Calculated properties

compound & space group & case & theory & surface energy σ [J m⁻²] \\
\hline
cubic CaLaZnIn(110) & F$\bar{4}$3m, no. 216 & film thickness 10.7 Å & GGA-PBEsol & 0.82 \\